When V_Ni^{×} in Ca2NiC2 [No. 164] (30 atoms per supercell) is calculated with r2SCAN, the density of states within about 0.4 eV of the Fermi energy is 0.489 states/eV per atom. We ran r2SCAN on Pt_Pd in Sc4Ru3Pd [No. 123] (site fraction 1/4) and found that its density of states within about 0.4 eV of the Fermi energy is 0.526 states/eV per atom. We ran HSE06 on C_Si in pentatitanium trisilicide (Ti5Si3) [No. 193] (site fraction 1/12) and found that its density of states within about 0.4 eV of the Fermi energy is 0.426 states/eV per atom. When Fe_Pt in Cu3Au-type TiPt3 (site fraction 1/24) is calculated with PBEsol, the density of states within about 0.4 eV of the Fermi energy is 0.567 states/eV per atom, the near-EF spin polarization is -17.79 % and the maximum site-projected spin moment is 1.593 Bohr magnetons. When Pd2AgZn [No. 225] is calculated with vdW-DF2, the density of states within about 0.4 eV of the Fermi energy is 0.277 states/eV per atom. We ran OFR2 on Mg3Y3PdGa2 [P31m] and found that its density of states within about 0.4 eV of the Fermi energy is 0.717 states/eV per atom. We ran HSE06 on La substituting for Y in Y2CuAs2 [P63/mmc] (1 in 12) and found that its density of states within about 0.4 eV of the Fermi energy is 0.279 states/eV per atom. When Ca4Ag3Ge [R-3m] is calculated with PBEsol, the density of states within about 0.4 eV of the Fermi energy is 0.439 states/eV per atom. We ran r2SCAN on Hf_Pd in Pd2In3 [No. 164] (site fraction 1/12) and found that its density of states within about 0.4 eV of the Fermi energy is 0.325 states/eV per atom. When Rh_Co (site 2 of 3) in Co3Pd5Ni2 [No. 156] (dopant: Rh, 16.7%) is calculated with r2SCAN, the density of states within about 0.4 eV of the Fermi energy is 1.075 states/eV per atom, the near-EF spin polarization is -61.19 %, the total spin magnetic moment of the cell is 17.34 Bohr magnetons and the maximum site-projected spin moment is 2.226 Bohr magnetons. We ran r2SCAN on V_Sb^{×} in LaPt5Sb [No. 2] (42 atoms per supercell) and found that its density of states within about 0.4 eV of the Fermi energy is 0.568 states/eV per atom. We ran LDA on Mo substituting for V in A15 V3Ge [Pm-3n] (16.7% Mo) and found that its density of states within about 0.4 eV of the Fermi energy is 1.093 states/eV per atom.